Computed values

formula; space group; theory; remark; result
potassium hexafluorophosphate; Fm-3m, no. 225; r²SCAN; -; net magnetic moment 0.00 μB/atom
Ba3F2In2O5; I4/mmm, no. 139; AFQMC on the volume (with the RPA's size correction); -; "bulk modulus by AFQMC 96.1 GPa; volume by AFQMC 16.55 Å³ per atom; correction by AFQMC to the volume -0.9 %"
AsCuGa2S2; I-4m2, no. 119; r2SCAN+rVV10; -; volume 19.7 Å³/atom
Ba-Sr-Pd compound Ba2SrPd; Immm, no. 71; r²SCAN; -; bulk modulus 13 GPa
chromium gallium carbide; P6_3/mmc, no. 194; r²SCAN; -; formation energy -0.10 eV/atom
CePa2O7; R-3m; HSE; -; "calculated least direct gap 3.23 eV; density 8.92 g/cm³; energy above competing phases 0 meV/atom"
aluminum chromium fluoride AlCrF5; Immm, no. 71; r2SCAN+U; the magnetic order is undecided; net magnetic moment 0.57 μB/atom
strontium silver cadmium oxide Sr9Ag2Cd4O14; C2/m, no. 12; HSE; -; formation energy -1.98 eV/atom
Mg2SSe2Zn; Cmc2_1, no. 36; HSE; -; calculated least direct gap 3.54 eV
magnesium hafnate; R3c, no. 161; the RPA on the volume (on r2SCAN's orbitals); -; volume by the RPA 11.31 Å³ per atom
Ti3Se4; P63/m; r²SCAN; -; volume 21.8 Å³/atom
Ti-Ta-Mo compound Ti2TaMo2; R-3m, no. 166; r²SCAN; the magnetic order is undecided; net magnetic moment 0.05 μB/atom